First-principles data

r²SCAN gives a Zn atom (bonded to 4 O; 3.11 Å from the defect) at interstitial H (charge -1; as a hydroxyl; nearest metals Ga at 2.4 Å, In at 2.5 Å, Zn at 2.6 Å, In at 2.7 Å and Zn at 2.7 Å) in a-InGaZnO4 (cooling rate 270 K/ps) (remark: such values missed their lab check; a learned potential made the glass; it may ionize in a larger cell; metals trap two of the electrons, and in HSE06 such forms are almost never as stable as charge +1; includes a lasting rearrangement of the glass) a zinc-67 quadrupolar coupling C_Q of -16.3 MHz and a quadrupole asymmetry parameter η of 0.48.